First-principles data

Crystal & Space group & Case & Method & Remark & ΔE$_f$ [eV] \\
\hline
Ge$_7$Si$_5$ & P3m1 & neutral silicon vacancy ($\mathrm{V_{Si}}$) (site 4 of 5), silicon-rich, 48 atoms/cell & r2SCAN meta-GGA & doubtful & 2.56 \\
cubic aluminum fluoride & - & neutral fluorine self-interstitial ($\mathrm{F_{i}}$), fluorine-rich, 32 atoms/cell & SevenNet-l3i5 (machine-learned potential) & - & 1.20 \\
Sr$_2$NbTiO$_6$ (strontium niobium titanium oxide) & P4/mmm & neutral strontium vacancy ($\mathrm{V_{Sr}}$), 30-atom supercell, elemental reference states & MACE-MPA-0 (machine-learned potential) & - & 2.83 \\
ordered Sn$_{0.5}$Ge$_{1.5}$SiN$_4$ & C2 & neutral tin self-interstitial ($\mathrm{Sn_{i}}$), 28-atom supercell, elemental reference states & SevenNet-l3i5 (machine-learned potential) & - & 6.19 \\
LiNbO3-type lithium tantalate & - & neutral lithium vacancy ($\mathrm{V_{Li}}$), 40-atom supercell, elemental reference states & SevenNet-0+D3(BJ) (machine-learned potential) & - & 4.65 \\
ordered Hf$_{0.5}$Ti$_{0.5}$GeO$_4$ & Immm & neutral oxygen vacancy ($\mathrm{V_{O}}$) (next to 2 Ge and 1 Ti), 36-atom supercell, elemental reference states & SevenNet-l3i5 (machine-learned potential) & - & 3.91 \\
ordered Si$_{0.125}$Ge$_{0.875}$ & Amm2 & neutral germanium vacancy ($\mathrm{V_{Ge}}$) (site 4 of 5), silicon-rich, 32 atoms/cell & MACE-MPA-0 (machine-learned potential) & - & 1.89 \\
fcc palladium & - & neutral nitrogen at an interstitial site ($\mathrm{N_{i}}$), 27-atom supercell, elemental reference states & LAK & doubtful: it includes the strain energy of another functional's geometry & 1.86 \\
Al$_2$CS & R$\bar{3}$m & neutral carbon vacancy ($\mathrm{V_{C}}$), 28-atom supercell, elemental reference states & DFT (PBEsol) & - & 1.93 \\
Ge$_2$PbSi & P$\bar{4}$m2 & neutral oxygen at an interstitial site ($\mathrm{O_{i}}$), 32-atom supercell, elemental reference states & r2SCAN meta-GGA & doubtful: it includes the strain energy of another functional's geometry & -2.65 \\
ordered Cd$_{0.5}$Hg$_{0.5}$Se & P3m1 & neutral mercury antisite on the cadmium site ($\mathrm{Hg_{Cd}}$), 36-atom supercell, elemental reference states & PET-OMat-S (machine-learned potential) & - & 0.87 \\
MgZn2O3 & Cm & neutral O interstitial, 36-atom cell, from the pure elements & r²SCAN+D4 & doubtful: it includes the strain energy of another functional's geometry & 1.46 \\
W & Im-3m & neutral W interstitial, 32-atom cell, from the pure elements & DFT (PBE) & doubtful: it includes the strain energy of another functional's geometry & 13.84 \\
HfSiC2 & R3m & neutral H interstitial, 28-atom cell, from the pure elements & PET-OMAD-S+D3(BJ) (machine-learned potential) & - & -0.35 \\
ordered In$_{0.5}$Ga$_{0.25}$Al$_{0.25}$As & P$\bar{4}$2m & neutral gallium self-interstitial ($\mathrm{Ga_{i}}$), 32-atom supercell, elemental reference states & DFT (PBE) & - & 2.32 \\
LiCuIn2Se4 & I-4 & neutral Cu-on-Li antisite, 32-atom cell, from the pure elements & PET-OMAD-S (machine-learned potential) & - & 1.75 \\
4H-germanium & - & neutral single vacancy ($\mathrm{V_{Ge}}$) (site 1 of 2), 32-atom supercell, elemental reference states & r2SCAN meta-GGA & doubtful: it includes the strain energy of another functional's geometry & 2.85 \\
MgCdZnO$_3$ (magnesium cadmium zinc oxide) & Cm & neutral cadmium self-interstitial ($\mathrm{Cd_{i}}$), 36-atom supercell, elemental reference states & PBE+D3 & doubtful: it includes the strain energy of another functional's geometry & 2.13 \\
LaYTa$_2$O$_8$ (lanthanum yttrium tantalum oxide) & P2 & neutral yttrium antisite on the tantalum site ($\mathrm{Y_{Ta}}$) (site 2 of 2), 24-atom supercell, elemental reference states & revTPSS & doubtful: it includes the strain energy of another functional's geometry & 3.98 \\
TiMoN$_2$ (titanium molybdenum nitride) & P$\bar{3}$m1 & neutral titanium antisite on the molybdenum site ($\mathrm{Ti_{Mo}}$), +0.5% biaxial (0001) strain, 36-atom supercell, elemental reference states & rev-vdW-DF2 & doubtful: it includes the strain energy of another functional's geometry & -1.92 \\
hcp rhenium & - & neutral rhenium self-interstitial ($\mathrm{Re_{i}}$), 36-atom supercell, elemental reference states & SCAN & doubtful: it includes the strain energy of another functional's geometry & 7.65 \\
ordered Mg$_{0.25}$Zn$_{0.75}$S & P3m1 & neutral sulfur vacancy ($\mathrm{V_{S}}$) (site 1 of 4), 32-atom supercell, elemental reference states & PET-OMat-S+D3(BJ) (machine-learned potential) & - & 4.06 \\
SiGe3N4O2 & P1 & neutral H interstitial, 30-atom cell, from the pure elements & DFT (PBEsol) & - & 1.88 \\
Bi4Se3Te3 & Cm & neutral Se-on-Bi antisite (site 1 of 4), 30-atom cell, from the pure elements & r²SCAN+D3(BJ) & - & 2.16 \\